Task: estimate the r2SCAN meta-GGA result for Iᵢ migration in RuSi (ruthenium silicide) (#221) (at rest I takes a site of Si and pushes that atom out, at the highest saddle for diffusion in three dimensions, I next to 6 Si and 6 Ru, host Si displaced off the lattice sites).
Answer: I Bader charge -0.08 e and volume of the I atom's Bader basin 16.7 Å^3